According to DFT (r2SCAN), ZrSi<sub>3</sub> (space group Cmcm, #63) has a first-step mass gain due to Al uptake of 46.1 %.